DFT results

According to r2SCAN, the O_i-Cl_O complex in m-ZrO2 (-1 charge state, on the oxygen site with 3 zirconium neighbors between 2.05 and 2.16 Å) has a Bader atomic charge at a single O site (distance to defect centre: 2.9 Å) of -1.29 e, a Bader charge of one O atom 3.1 Å from the defect center (lower value of the 2 types at that distance) of -1.35 e, a Bader charge of one O atom 3.1 Å from the defect center (higher value of the 2 types at that distance) of -1.29 e, a Bader charge of one O atom 3.2 Å from the defect center (lower value of the 2 types at that distance) of -1.35 e, a Bader charge of one O atom 3.2 Å from the defect center (higher value of the 2 types at that distance) of -1.27 e and a Bader atomic charge at a single O site (distance to defect centre: 3.3 Å) of -1.29 e. At the r2SCAN on r2SCAN+rVV10 geometries level, an O atom (bonded to N, and to Hf of the surface) of intact adsorbed N2O on clean monoclinic HfO2(-111) surface (areal coverage of 0.76 per square nanometer) (remark: less sure, as electrons probably drifted into a level that the hole pulls down) shows an atoms-in-molecules (AIM) charge on O with the core vacancy present and its charge counted of -0.27 e and a gain in QTAIM electron population of the adsorbate due to the core hole (exaggerates the charge transfer) of 0.18.